Relaxed structures from a DFT study of the reaction O-Zr(NEtMe)3* + H2O → O-Zr(NEtMe)2(OH)* + HNEtMe (co-reactant's ligand exchange; following O-H* + Zr(NEtMe)4 → O-Zr(NEtMe)3* + HNEtMe; the grafted Zr is bonded to one O and one OH of the surface) on hydroxylated hexagonal La2O3(0001), with 10.0 OH per nm²

They can include metastable forms and reference structures, such as a clean host or a free molecule. Learned potentials proposed many of the starting structures, and made any amorphous part.

A slab (C9H37La36N3O61Zr), relaxed in r2SCAN+rVV10 with the first 45 atoms held:
147
Lattice="11.7859 0 0 -5.893 10.2069 0 0 0 30" pbc="T T F"
O 1.963 1.134 6
O 5.891 1.134 6
O 9.82 1.134 6
O -0.001 4.536 6
O 3.927 4.536 6
O 7.856 4.536 6
O -1.966 7.938 6
O 1.963 7.938 6
O 5.891 7.938 6
La -0.001 2.267 6.603
La 3.928 2.267 6.603
La 7.856 2.267 6.603
La -1.965 5.67 6.603
La 1.963 5.67 6.603
La 5.892 5.67 6.603
La -3.93 9.072 6.603
La -0.001 9.072 6.603
La 3.928 9.072 6.603
O 3.926 0 8.106
O 7.855 0 8.106
O 11.784 0 8.106
O 1.962 3.402 8.106
O 5.891 3.402 8.106
O 9.82 3.402 8.106
O -0.002 6.805 8.106
O 3.926 6.805 8.106
O 7.855 6.805 8.106
La 1.96 1.131 9.585
La 5.888 1.131 9.585
La 9.817 1.131 9.585
La -0.005 4.533 9.585
La 3.924 4.533 9.585
La 7.853 4.533 9.585
La -1.969 7.936 9.585
La 1.96 7.936 9.585
La 5.888 7.936 9.585
O -0.004 2.265 10.241
O 3.924 2.265 10.241
O 7.853 2.265 10.241
O -1.968 5.668 10.241
O 1.96 5.668 10.241
O 5.889 5.668 10.241
O -3.933 9.07 10.241
O -0.004 9.07 10.241
O 3.924 9.07 10.241
O 5.904 1.047 12.011
O 9.878 1.131 12.023
O 5.891 7.941 11.989
O 1.881 1.206 12.06
O 4.001 4.592 12.055
O 7.827 4.57 12.118
O -1.962 7.92 12.108
O 1.896 7.86 12.144
O -0.012 4.548 12.281
La -0.017 9.071 12.643
La 3.936 2.248 12.687
La 7.89 2.207 12.676
La 5.902 5.769 12.724
La -3.99 9.138 12.742
La -0.041 2.225 12.819
La 2.053 5.607 12.77
La -2.042 5.666 12.764
La 3.936 9.064 12.767
O 5.974 2.775 14.164
O 5.65 9.911 14.246
O -3.999 7.385 14.349
O 8.131 0.126 14.446
O 3.649 0.342 14.373
O 9.333 3.095 14.358
O 2.748 3.345 14.42
O 4.007 7.13 14.425
H 5.909 3.661 14.619
O -0.11 8.692 14.981
O 5.995 5.161 15.127
O -1.787 5.762 15.136
O 1.616 5.858 15.121
O 0.178 2.344 15.356
La 5.895 0.823 15.669
La 9.913 1.24 15.745
La 5.925 7.849 15.741
La 2.277 1.503 15.904
La 8.1 4.49 15.894
La 3.77 4.876 15.883
La 1.881 8.007 15.919
La -2.129 7.988 15.951
La -0.028 4.61 16.167
O 4.457 2.629 16.707
O 7.636 2.188 16.766
O -4.339 9.489 16.777
O 3.967 9.242 16.929
O -0.199 6.901 17.229
O 7.981 6.534 17.29
O -1.769 3.436 17.374
O -1.597 10.036 17.354
O 1.96 3.874 17.488
O 5.002 6.398 17.614
H 7.33 2.073 17.686
H 4.542 2.56 17.664
H -4.022 9.404 17.684
O 1.088 9.691 17.657
H 4.105 8.898 17.818
H 1.944 10.071 17.881
O 2.612 6.658 18.009
H 5.808 6.115 18.058
H 3.623 6.533 18.127
H -0.142 7.229 18.145
H 9.645 3.224 18.234
H 2.176 5.81 18.191
H -3.665 6.602 18.24
H 2.122 3.51 18.363
H 2.348 1.216 18.625
Zr -0.63 10.04 19.04
H 6.266 3.701 19.243
H -1.571 5.752 19.157
H 8.361 0.763 19.492
N 6.437 1.602 19.55
H 0.186 0.939 19.745
C 2.347 1.154 19.721
H 8.335 2.51 19.707
H 4.754 2.861 19.661
H -4.824 9.607 19.808
C 5.831 2.884 19.854
C 7.818 1.573 20
N -0.423 8.171 20.003
N 3.58 0.535 20.12
H 2.29 2.2 20.093
C 1.067 0.437 20.157
C -1.518 5.915 20.236
H -2.463 7.854 20.214
H 1.639 8.511 20.224
H 1.197 6.831 20.403
H -0.613 5.425 20.604
C -1.525 7.409 20.569
C 0.854 7.853 20.615
H -2.371 5.418 20.708
H 5.946 3.188 20.905
H 0.969 0.424 21.243
C 8.001 1.381 21.507
C 3.797 0.624 21.552
H -1.535 7.523 21.668
H 0.824 7.971 21.711
H 4.793 0.246 21.811
H 7.586 0.42 21.818
H 9.06 1.402 21.777
H 3.744 1.666 21.913
H 3.077 0.037 22.138
H 7.496 2.166 22.072

A slab (C9H37La36N3O61Zr), relaxed in r2SCAN+rVV10 with the first 45 atoms held:
147
Lattice="11.7859 0 0 -5.893 10.2069 0 0 0 30" pbc="T T F"
O 1.963 1.134 6
O 5.891 1.134 6
O 9.82 1.134 6
O -0.001 4.536 6
O 3.927 4.536 6
O 7.856 4.536 6
O -1.966 7.938 6
O 1.963 7.938 6
O 5.891 7.938 6
La -0.001 2.267 6.603
La 3.928 2.267 6.603
La 7.856 2.267 6.603
La -1.965 5.67 6.603
La 1.963 5.67 6.603
La 5.892 5.67 6.603
La -3.93 9.072 6.603
La -0.001 9.072 6.603
La 3.928 9.072 6.603
O 3.926 0 8.106
O 7.855 0 8.106
O 11.784 0 8.106
O 1.962 3.402 8.106
O 5.891 3.402 8.106
O 9.82 3.402 8.106
O -0.002 6.805 8.106
O 3.926 6.805 8.106
O 7.855 6.805 8.106
La 1.96 1.131 9.585
La 5.888 1.131 9.585
La 9.817 1.131 9.585
La -0.005 4.533 9.585
La 3.924 4.533 9.585
La 7.853 4.533 9.585
La -1.969 7.936 9.585
La 1.96 7.936 9.585
La 5.888 7.936 9.585
O -0.004 2.265 10.241
O 3.924 2.265 10.241
O 7.853 2.265 10.241
O -1.968 5.668 10.241
O 1.96 5.668 10.241
O 5.889 5.668 10.241
O -3.933 9.07 10.241
O -0.004 9.07 10.241
O 3.924 9.07 10.241
O 5.905 1.046 12.008
O 1.884 1.159 12.039
O 9.896 1.18 12.045
O 5.895 7.945 11.977
O 3.982 4.567 12.093
O 7.817 4.589 12.098
O 1.901 7.883 12.101
O -1.956 7.896 12.152
O -0.018 4.548 12.255
La 3.918 2.207 12.684
La 7.879 2.241 12.669
La 2.037 5.636 12.736
La 5.886 5.775 12.718
La -0.009 9.074 12.651
La 3.944 9.086 12.723
La 0.018 2.239 12.818
La -2.043 5.634 12.802
La -3.989 9.103 12.77
O 5.92 2.78 14.159
O 5.712 9.953 14.22
O 2.544 3.193 14.336
O 3.978 7.163 14.305
O 8.148 0.158 14.362
O 3.639 0.252 14.41
O 9.276 3.218 14.358
O -4.064 7.313 14.41
H 5.899 3.674 14.605
O -0.012 8.712 14.993
O 5.894 5.156 15.111
O 1.608 5.822 15.084
O -1.777 5.853 15.215
O 0.065 2.365 15.501
La 9.858 1.246 15.627
La 5.959 0.84 15.692
La 5.832 7.814 15.738
La 3.696 4.715 15.764
La 2.167 1.424 15.908
La 8.055 4.643 15.926
La 2.006 7.963 15.907
La -2.025 8.1 15.953
La -0.027 4.665 16.259
O 7.777 2.287 16.74
O 4.43 2.544 16.66
O -4.22 9.319 16.755
O 4.097 9.422 16.943
O 3.825 6.622 17.289
O 0.184 6.928 17.277
O 1.955 3.634 17.385
O -1.371 10.017 17.387
O 6.946 6.354 17.512
H 4.379 2.38 17.609
O 1.314 9.746 17.578
H 7.45 2.154 17.653
O -1.985 4.311 17.696
H -4.095 9.198 17.704
H 4.128 8.931 17.77
H 2.18 10.125 17.765
H 6.208 6.084 18.068
H 3.63 6.559 18.23
H -3.541 6.822 18.174
H 0.141 7.264 18.192
H 2.178 3.609 18.32
H -2.108 6.238 18.324
O -2.568 7.096 18.278
H 9.599 3.774 18.466
H 2.509 0.752 18.727
Zr -0.36 9.99 19.059
H 6.288 3.728 19.295
H 8.558 0.931 19.386
N 6.579 1.63 19.483
H 4.821 2.774 19.621
H -0.56 5.609 19.685
H 2.338 8.617 19.654
C 2.509 0.626 19.818
H 8.408 2.639 19.776
C 5.889 2.854 19.845
H 1.978 6.893 19.781
H -4.128 8.799 19.806
H -5.412 10.035 19.764
C 7.954 1.647 19.963
N 0.31 8.206 20.022
N 3.855 0.296 20.215
H 2.199 1.598 20.247
C 1.714 7.888 20.181
C -4.433 9.779 20.184
C -0.408 5.897 20.728
H -1.571 7.703 20.737
H 5.961 3.096 20.916
C -0.533 7.411 20.91
H 0.573 5.53 21.039
H 2.022 7.894 21.24
H -1.157 5.382 21.334
H -4.548 9.692 21.266
C 8.116 1.311 21.446
H 7.761 0.296 21.643
C 4.068 0.443 21.641
H 9.164 1.374 21.75
H 5.121 0.262 21.888
H 3.82 1.459 21.992
H -0.301 7.648 21.964
H 7.543 1.997 22.072
H -2.414 9.943 22.242

A slab (C9H37La36N3O61Zr), relaxed in r2SCAN+rVV10 with the first 45 atoms held:
147
Lattice="11.7859 0 0 -5.893 10.2069 0 0 0 30" pbc="T T F"
O 1.963 1.134 6
O 5.891 1.134 6
O 9.82 1.134 6
O -0.001 4.536 6
O 3.927 4.536 6
O 7.856 4.536 6
O -1.966 7.938 6
O 1.963 7.938 6
O 5.891 7.938 6
La -0.001 2.267 6.603
La 3.928 2.267 6.603
La 7.856 2.267 6.603
La -1.965 5.67 6.603
La 1.963 5.67 6.603
La 5.892 5.67 6.603
La -3.93 9.072 6.603
La -0.001 9.072 6.603
La 3.928 9.072 6.603
O 3.926 0 8.106
O 7.855 0 8.106
O 11.784 0 8.106
O 1.962 3.402 8.106
O 5.891 3.402 8.106
O 9.82 3.402 8.106
O -0.002 6.805 8.106
O 3.926 6.805 8.106
O 7.855 6.805 8.106
La 1.96 1.131 9.585
La 5.888 1.131 9.585
La 9.817 1.131 9.585
La -0.005 4.533 9.585
La 3.924 4.533 9.585
La 7.853 4.533 9.585
La -1.969 7.936 9.585
La 1.96 7.936 9.585
La 5.888 7.936 9.585
O -0.004 2.265 10.241
O 3.924 2.265 10.241
O 7.853 2.265 10.241
O -1.968 5.668 10.241
O 1.96 5.668 10.241
O 5.889 5.668 10.241
O -3.933 9.07 10.241
O -0.004 9.07 10.241
O 3.924 9.07 10.241
O 5.903 1.047 12.012
O 9.878 1.13 12.023
O 5.892 7.94 11.992
O 1.882 1.208 12.062
O 4.001 4.592 12.053
O 7.828 4.573 12.118
O -1.962 7.92 12.107
O 1.896 7.859 12.148
O -0.011 4.549 12.276
La -0.017 9.071 12.645
La 3.937 2.248 12.689
La 7.89 2.207 12.673
La 5.901 5.766 12.722
La -3.987 9.14 12.742
La -0.042 2.228 12.817
La 2.053 5.604 12.773
La -2.039 5.666 12.766
La 3.935 9.064 12.763
O 5.98 2.779 14.166
O 5.648 9.91 14.247
O 8.123 0.127 14.441
O 3.656 0.349 14.377
O 9.332 3.097 14.351
O 2.763 3.35 14.426
O 3.994 7.14 14.433
O -3.992 7.397 14.358
H 5.901 3.663 14.619
O -0.115 8.685 14.983
O 5.99 5.171 15.123
O -1.791 5.762 15.142
O 1.61 5.851 15.124
O 0.179 2.351 15.349
La 5.9 0.821 15.665
La 9.913 1.245 15.74
La 5.923 7.861 15.734
La 2.278 1.515 15.908
La 8.092 4.486 15.891
La 3.769 4.881 15.899
La 1.887 8.006 15.902
La -2.13 7.985 15.963
La -0.034 4.613 16.187
O 4.476 2.632 16.713
O 7.649 2.179 16.767
O -4.332 9.49 16.782
O 3.971 9.25 16.924
O -0.199 6.888 17.246
O 7.981 6.518 17.298
O -1.771 3.431 17.378
O -1.58 10.049 17.371
O 1.961 3.833 17.469
O 5.025 6.402 17.618
H 7.331 2.056 17.687
H 4.526 2.551 17.672
H -4.052 9.399 17.7
O 1.1 9.671 17.657
H 4.094 8.904 17.815
H 1.96 10.05 17.868
H 5.849 6.151 18.048
O 2.655 6.687 17.986
H 3.669 6.547 18.12
H -0.148 7.273 18.139
H 9.594 3.173 18.203
H -3.586 6.553 18.234
H 2.178 5.894 18.266
H 2.124 3.494 18.354
H 2.381 1.211 18.622
Zr -0.596 10.069 19.042
H 6.446 3.708 19.278
H 8.478 0.76 19.375
N 6.549 1.596 19.52
C 2.402 1.221 19.719
H 4.912 2.908 19.685
H -2.554 7.914 19.744
H 0.247 0.968 19.795
H 8.449 2.476 19.761
H -1.635 6.392 19.846
C 5.989 2.889 19.869
H -4.732 9.66 19.939
C 7.933 1.516 19.96
H 2.334 2.288 20.027
N -0.49 8.174 19.964
N 3.653 0.65 20.13
C 1.144 0.51 20.222
H 0.806 6.531 20.189
C -1.702 7.426 20.231
H 1.574 8.104 20.166
C 0.694 7.572 20.547
H 6.126 3.155 20.928
H 1.062 0.564 21.308
H -1.953 7.366 21.299
C 8.112 1.176 21.44
H 7.724 0.176 21.648
C 3.888 0.806 21.552
H 9.167 1.198 21.724
H 4.902 0.48 21.809
H 3.798 1.858 21.872
H 7.577 1.884 22.076
C 0.724 7.559 22.075
H 3.201 0.215 22.175
H 1.675 7.163 22.437
H -0.071 6.937 22.488
H 0.597 8.569 22.472

A slab (C9H37La36N3O61Zr), relaxed in r2SCAN+rVV10 with the first 45 atoms held:
147
Lattice="11.7859 0 0 -5.893 10.2069 0 0 0 30" pbc="T T F"
O 1.963 1.134 6
O 5.892 1.134 6
O 9.82 1.134 6
O -0.001 4.536 6
O 3.927 4.536 6
O 7.856 4.536 6
O -1.966 7.938 6
O 1.963 7.938 6
O 5.892 7.938 6
La -0.001 2.267 6.603
La 3.928 2.267 6.603
La 7.856 2.267 6.603
La -1.965 5.67 6.603
La 1.963 5.67 6.603
La 5.892 5.67 6.603
La -3.93 9.072 6.603
La -0.001 9.072 6.603
La 3.928 9.072 6.603
O 3.926 0 8.106
O 7.855 0 8.106
O 11.784 0 8.106
O 1.962 3.402 8.106
O 5.891 3.402 8.106
O 9.82 3.402 8.106
O -0.002 6.805 8.106
O 3.926 6.805 8.106
O 7.855 6.805 8.106
La 1.96 1.131 9.585
La 5.888 1.131 9.585
La 9.817 1.131 9.585
La -0.005 4.533 9.585
La 3.924 4.533 9.585
La 7.853 4.533 9.585
La -1.969 7.936 9.585
La 1.96 7.936 9.585
La 5.888 7.936 9.585
O -0.004 2.265 10.241
O 3.924 2.265 10.241
O 7.853 2.265 10.241
O -1.968 5.668 10.241
O 1.96 5.668 10.241
O 5.889 5.668 10.241
O -3.933 9.07 10.241
O -0.004 9.07 10.241
O 3.924 9.07 10.241
O 5.903 1.057 12.035
O 1.889 1.173 12.038
O 9.885 1.161 12.034
O 5.889 7.91 11.99
O 3.993 4.591 12.08
O 7.813 4.588 12.101
O -1.947 7.902 12.107
O 1.902 7.888 12.108
O -0.014 4.548 12.252
La 3.918 2.233 12.681
La 7.882 2.231 12.677
La 2.034 5.634 12.742
La 5.894 5.749 12.729
La -3.971 9.111 12.736
La -0.019 9.07 12.654
La 3.936 9.088 12.728
La -0.001 2.231 12.819
La -2.039 5.65 12.781
O 5.923 2.908 14.149
O 5.771 9.876 14.181
O 9.279 3.19 14.346
O 2.589 3.25 14.345
O 3.959 7.177 14.349
O 8.125 0.192 14.406
O 3.676 0.296 14.365
O -3.986 7.324 14.37
H 5.902 3.72 14.707
O -0.048 8.66 14.989
O 1.607 5.822 15.081
O -1.73 5.792 15.155
O 5.937 5.297 15.341
O 0.09 2.314 15.351
La 5.915 0.805 15.642
La 5.873 7.919 15.62
La 9.813 1.336 15.755
La 3.697 4.742 15.812
La 2.187 1.42 15.87
La 8.1 4.59 15.914
La 1.972 7.949 15.924
La -2.06 7.985 15.995
La -0.009 4.596 16.192
O 4.411 2.525 16.642
O 7.591 2.27 16.72
O -4.215 9.356 16.726
O 4.034 9.361 16.887
O -0.016 6.871 17.276
O -1.808 3.488 17.382
O 1.923 3.58 17.365
O -1.406 9.971 17.376
O 3.419 6.456 17.522
H 7.297 2.117 17.645
H 4.399 2.396 17.597
O -3.527 6.427 17.559
O 1.27 9.69 17.619
H 4.311 8.984 17.731
H -4.23 9.192 17.676
H 2.166 9.995 17.804
H 9.604 3.261 18.238
H 5.037 6.83 18.187
H 6.671 6.869 18.174
H -0.02 7.223 18.187
O 5.838 7.403 18.218
H 2.159 3.507 18.294
H -3.008 6.244 18.35
H 2.84 6.282 18.272
H 2.518 0.919 18.634
Zr -0.409 10.001 19.041
H 8.572 0.946 19.301
H 6.324 3.725 19.268
H -1.248 5.73 19.352
N 6.588 1.625 19.472
H 4.854 2.8 19.65
C 2.511 0.888 19.73
H 0.389 0.424 19.754
H 8.411 2.639 19.754
C 5.928 2.864 19.841
H 2.062 8.313 19.792
C 7.972 1.635 19.915
H -4.455 9.208 19.863
H 1.516 6.645 19.965
N -0.023 8.128 19.989
N 3.802 0.408 20.149
H 2.347 1.928 20.078
C 1.321 0.04 20.181
C 1.322 7.682 20.293
C -1.122 5.9 20.426
H -2.003 7.861 20.547
H -0.223 5.362 20.734
C -1.032 7.395 20.743
H 6.039 3.12 20.905
H -1.967 5.451 20.954
H 1.215 0.045 21.267
C 8.17 1.256 21.384
H 1.534 7.711 21.375
H 7.845 0.226 21.555
C 4.017 0.555 21.576
H 9.22 1.336 21.677
H 5.047 0.282 21.835
H -0.85 7.505 21.827
H 3.861 1.593 21.912
H 7.585 1.906 22.037
H -2.533 10.12 22.18

A slab (C9H35La36N3O60Zr), relaxed in r2SCAN+rVV10 with the first 45 atoms held:
144
Lattice="11.7859 0 0 -5.893 10.2069 0 0 0 30" pbc="T T F"
O 1.963 1.134 6
O 5.892 1.134 6
O 9.82 1.134 6
O -0.001 4.536 6
O 3.927 4.536 6
O 7.856 4.536 6
O -1.966 7.938 6
O 1.963 7.938 6
O 5.892 7.938 6
La -0.001 2.267 6.603
La 3.928 2.267 6.603
La 7.856 2.267 6.603
La -1.965 5.67 6.603
La 1.963 5.67 6.603
La 5.892 5.67 6.603
La -3.93 9.072 6.603
La -0.001 9.072 6.603
La 3.928 9.072 6.603
O 3.926 0 8.106
O 7.855 0 8.106
O 11.784 0 8.106
O 1.962 3.402 8.106
O 5.891 3.402 8.106
O 9.82 3.402 8.106
O -0.002 6.805 8.106
O 3.926 6.805 8.106
O 7.855 6.805 8.106
La 1.96 1.131 9.585
La 5.888 1.131 9.585
La 9.817 1.131 9.585
La -0.005 4.533 9.585
La 3.924 4.533 9.585
La 7.853 4.533 9.585
La -1.969 7.936 9.585
La 1.96 7.936 9.585
La 5.888 7.936 9.585
O -0.004 2.265 10.241
O 3.924 2.265 10.241
O 7.853 2.265 10.241
O -1.968 5.668 10.241
O 1.96 5.668 10.241
O 5.889 5.668 10.241
O -3.933 9.07 10.241
O -0.004 9.07 10.241
O 3.924 9.07 10.241
O 5.902 1.047 12.022
O 1.884 1.18 12.045
O 9.887 1.158 12.044
O 5.892 7.928 11.967
O 3.997 4.582 12.073
O 7.812 4.578 12.101
O -1.956 7.901 12.122
O 1.906 7.879 12.125
O -0.015 4.56 12.26
La -0.017 9.064 12.647
La 3.922 2.228 12.676
La 7.878 2.224 12.674
La 2.05 5.625 12.747
La 5.893 5.774 12.735
La 3.955 9.076 12.75
La -0.006 2.247 12.807
La -2.053 5.648 12.778
La -3.994 9.112 12.751
O 5.922 2.826 14.165
O 5.751 9.849 14.24
O 9.271 3.18 14.348
O 2.607 3.268 14.338
O 4.022 7.145 14.318
O -4.041 7.321 14.344
O 8.131 0.149 14.426
O 3.66 0.279 14.387
H 5.908 3.68 14.668
O -0.053 8.66 14.98
O 1.648 5.841 15.111
O -1.762 5.799 15.172
O 0.1 2.351 15.332
O 5.946 5.212 15.25
La 5.904 0.795 15.658
La 9.847 1.31 15.734
La 5.887 7.835 15.733
La 3.725 4.741 15.816
La 2.174 1.44 15.861
La 8.091 4.559 15.923
La 1.984 7.982 15.892
La -2.091 8.004 15.954
La -0.009 4.627 16.193
O 7.608 2.232 16.736
O 4.403 2.511 16.671
O -4.288 9.432 16.759
O 4.054 9.424 16.94
O -0.021 6.904 17.239
O 7.909 6.613 17.286
O 3.841 6.691 17.319
O -1.805 3.513 17.381
O 1.941 3.647 17.38
O -1.448 9.935 17.402
H 4.369 2.377 17.625
O 1.256 9.676 17.625
H 7.311 2.09 17.658
H 4.072 8.825 17.694
H -4.059 9.286 17.683
H 2.121 10.068 17.794
H 9.647 3.266 18.247
H 7.872 6.638 18.247
H -0.028 7.225 18.159
H 2.112 3.547 18.321
H 3.732 6.546 18.264
H 2.487 0.893 18.699
Zr -0.422 9.965 19.052
H 6.255 3.684 19.245
H -1.662 5.986 19.228
H 8.55 0.931 19.323
N 6.559 1.592 19.492
H 4.81 2.743 19.679
H 1.541 6.621 19.741
H 2.092 8.294 19.688
H 0.381 0.231 19.784
C 2.485 0.794 19.792
H 8.375 2.626 19.756
C 5.888 2.829 19.846
H -4.385 9.066 19.815
C 7.946 1.621 19.931
N 0.024 8.111 20.004
N 3.792 0.341 20.191
H 2.277 1.804 20.199
H -0.328 5.327 20.173
C -1.233 5.937 20.233
C 1.379 7.622 20.177
C -4.563 10.079 20.191
C -0.941 7.337 20.777
H -1.878 7.903 20.814
H 6.016 3.109 20.902
H -1.938 5.414 20.886
H 1.656 7.558 21.241
H -4.665 10.012 21.276
C 8.149 1.256 21.402
H 7.832 0.225 21.581
C 4.022 0.493 21.615
H 9.199 1.348 21.693
H -0.59 7.244 21.819
H 5.053 0.22 21.865
H 3.868 1.533 21.948
H 7.561 1.906 22.053
H -2.522 10.061 22.231

A slab (C6H28La36N2O61Zr), relaxed in r2SCAN+rVV10 with the first 45 atoms held:
134
Lattice="11.7859 0 0 -5.893 10.2069 0 0 0 30" pbc="T T F"
O 1.963 1.134 6
O 5.891 1.134 6
O 9.82 1.134 6
O -0.001 4.536 6
O 3.927 4.536 6
O 7.856 4.536 6
O -1.966 7.938 6
O 1.963 7.938 6
O 5.891 7.938 6
La -0.001 2.267 6.603
La 3.928 2.267 6.603
La 7.856 2.267 6.603
La -1.965 5.67 6.603
La 1.963 5.67 6.603
La 5.892 5.67 6.603
La -3.93 9.072 6.603
La -0.001 9.072 6.603
La 3.928 9.072 6.603
O 3.926 0 8.106
O 7.855 0 8.106
O 11.784 0 8.106
O 1.962 3.402 8.106
O 5.891 3.402 8.106
O 9.82 3.402 8.106
O -0.002 6.805 8.106
O 3.926 6.805 8.106
O 7.855 6.805 8.106
La 1.96 1.131 9.585
La 5.888 1.131 9.585
La 9.817 1.131 9.585
La -0.005 4.533 9.585
La 3.924 4.533 9.585
La 7.853 4.533 9.585
La -1.969 7.936 9.585
La 1.96 7.936 9.585
La 5.888 7.936 9.585
O -0.004 2.265 10.241
O 3.924 2.265 10.241
O 7.853 2.265 10.241
O -1.968 5.668 10.241
O 1.96 5.668 10.241
O 5.889 5.668 10.241
O -3.933 9.07 10.241
O -0.004 9.07 10.241
O 3.924 9.07 10.241
O 5.896 7.95 11.943
O 5.866 1.038 12.003
O 1.893 1.174 12.046
O 9.89 1.198 12.025
O 3.957 4.571 12.104
O 7.755 4.55 12.096
O -1.884 7.87 12.138
O 0.009 4.545 12.248
O 1.95 7.903 12.158
La 3.908 2.229 12.683
La 7.832 2.194 12.697
La -2.07 5.608 12.719
La 5.866 5.797 12.738
La -3.945 9.066 12.686
La 0.017 9.079 12.707
La 4.002 9.132 12.721
La -0.018 2.249 12.794
La 2.037 5.635 12.797
O -5.64 9.952 14.196
O 5.811 2.679 14.264
O 9.166 3.216 14.348
O -4.035 7.104 14.254
O 4.114 7.346 14.281
O 3.672 0.06 14.363
O 8.186 0.204 14.368
O 2.461 3.198 14.351
H 5.826 3.576 14.686
O -1.625 5.83 15.037
O 0.088 8.616 15.095
O 5.792 5.151 15.181
O 1.755 5.858 15.217
La 1.818 1.161 15.546
O -0.128 2.392 15.499
La 8.019 4.726 15.756
La 5.958 7.772 15.783
La -2.08 7.994 15.76
La 2.294 8.102 15.822
La 5.779 0.747 15.896
La 9.52 1.461 15.94
La 3.654 4.552 15.978
La -0.028 4.647 16.199
O 7.192 2.624 16.729
O 4.489 9.508 16.726
O 3.841 2.156 16.826
O -4.073 9.335 16.849
O 4.165 6.659 17.149
O 1.776 10.129 17.241
O 7.896 6.563 17.27
O -2.021 3.634 17.374
H 4.2 9.334 17.63
O -1.195 9.492 17.585
H 7.375 2.488 17.664
O -0.949 6.581 17.696
H -3.555 9.353 17.664
H 3.824 1.907 17.757
O 1.887 4.486 17.766
H -1.82 6.271 17.979
H 3.765 6.824 18.01
H -3.97 6.946 18.148
H 1.608 6.421 18.184
O 1.572 7.398 18.185
H 1.691 10.069 18.215
H 9.519 3.751 18.296
H 1.961 4.032 18.609
Zr -0.201 8.346 18.796
H 5.778 1.381 19.132
H 8.322 1.743 19.349
H -3.91 8.815 19.755
C 6.353 1.105 20.026
H 7.316 3.059 20.007
N 0.738 9.895 19.953
C 7.591 2.006 20.122
H -0.958 5.616 20.181
H -2.695 5.899 20.325
N -1.449 7.646 20.328
C -1.702 6.263 20.654
C -3.734 8.555 20.803
H 5.703 1.338 20.891
H -1.851 9.584 20.948
H -4.17 7.57 20.986
H 8.09 1.902 21.086
H 1.526 8.313 21.085
C -2.237 8.572 21.116
C 1.451 9.406 21.118
H 2.48 9.787 21.195
H -4.274 9.274 21.423
H -1.65 6.088 21.74
H 0.932 9.664 22.056
H -2.101 8.366 22.193

A slab (C6H28La36N2O61Zr), relaxed in r2SCAN+rVV10 with the first 45 atoms held:
134
Lattice="11.7859 0 0 -5.893 10.2069 0 0 0 30" pbc="T T F"
O 1.963 1.134 6
O 5.891 1.134 6
O 9.82 1.134 6
O -0.001 4.536 6
O 3.927 4.536 6
O 7.856 4.536 6
O -1.966 7.938 6
O 1.963 7.938 6
O 5.891 7.938 6
La -0.001 2.267 6.603
La 3.928 2.267 6.603
La 7.856 2.267 6.603
La -1.965 5.67 6.603
La 1.963 5.67 6.603
La 5.892 5.67 6.603
La -3.93 9.072 6.603
La -0.001 9.072 6.603
La 3.928 9.072 6.603
O 3.926 0 8.106
O 7.855 0 8.106
O 11.784 0 8.106
O 1.962 3.402 8.106
O 5.891 3.402 8.106
O 9.82 3.402 8.106
O -0.002 6.805 8.106
O 3.926 6.805 8.106
O 7.855 6.805 8.106
La 1.96 1.131 9.585
La 5.888 1.131 9.585
La 9.817 1.131 9.585
La -0.005 4.533 9.585
La 3.924 4.533 9.585
La 7.853 4.533 9.585
La -1.969 7.936 9.585
La 1.96 7.936 9.585
La 5.888 7.936 9.585
O -0.004 2.265 10.241
O 3.924 2.265 10.241
O 7.853 2.265 10.241
O -1.968 5.668 10.241
O 1.96 5.668 10.241
O 5.889 5.668 10.241
O -3.933 9.07 10.241
O -0.004 9.07 10.241
O 3.924 9.07 10.241
O 5.896 7.95 11.943
O 5.866 1.039 12.002
O 1.892 1.173 12.047
O 9.891 1.198 12.028
O 7.755 4.55 12.093
O 3.958 4.57 12.107
O -1.884 7.869 12.137
O 0.007 4.545 12.247
O 1.951 7.905 12.159
La 3.908 2.229 12.684
La 7.833 2.195 12.698
La -2.072 5.607 12.722
La 5.867 5.797 12.738
La -3.944 9.064 12.686
La 0.016 9.08 12.706
La 4.002 9.131 12.722
La -0.017 2.252 12.793
La 2.036 5.636 12.797
O -5.636 9.943 14.202
O 5.809 2.675 14.267
O 2.457 3.198 14.347
O -4.034 7.101 14.253
O 4.117 7.342 14.279
O 3.672 0.062 14.364
O 8.18 0.207 14.37
O 9.16 3.221 14.351
H 5.827 3.574 14.687
O -1.624 5.83 15.041
O 0.086 8.621 15.091
O 5.793 5.148 15.181
O 1.753 5.86 15.207
La 1.819 1.159 15.545
O -0.128 2.393 15.496
La 8.018 4.726 15.764
La 5.959 7.774 15.782
La -2.078 7.992 15.761
La 2.291 8.107 15.82
La 5.784 0.746 15.894
La 9.519 1.462 15.945
La 3.653 4.555 15.97
La -0.026 4.646 16.198
O 7.193 2.623 16.737
O 4.493 9.509 16.722
O 3.842 2.157 16.819
O -4.068 9.335 16.851
O 4.157 6.663 17.146
O 1.796 10.147 17.245
O 7.896 6.566 17.273
O -2.016 3.629 17.375
H 4.195 9.34 17.623
O -1.185 9.476 17.585
H 7.356 2.45 17.67
O -0.964 6.559 17.717
H -3.563 9.343 17.674
H 3.81 1.936 17.756
O 1.892 4.489 17.763
H -1.847 6.264 17.982
H 3.761 6.809 18.012
O 1.53 7.396 18.144
H 1.582 6.42 18.156
H -3.949 6.956 18.15
H 1.69 10.067 18.215
H 9.53 3.761 18.297
H 1.961 4.049 18.614
Zr -0.235 8.326 18.817
H 5.629 1.294 18.998
H 7.124 1.756 19.849
H -4.032 8.862 19.759
C 6.234 1.096 19.888
N 0.703 9.907 19.964
H -1.136 5.622 20.198
N -1.576 7.667 20.288
H -2.856 5.954 20.418
H 2.565 7.921 20.504
C -1.842 6.304 20.68
H 5.651 1.43 20.763
C -3.82 8.645 20.81
H -1.913 9.637 20.845
H -4.272 7.681 21.052
C -2.313 8.64 21.067
H 8.275 0.123 21.167
C 1.486 9.681 21.165
C 1.922 8.234 21.328
H 1.051 7.568 21.356
H -4.317 9.404 21.418
H -1.737 6.168 21.769
H -2.141 8.476 22.146
H 0.906 9.984 22.056
H 2.464 8.1 22.265
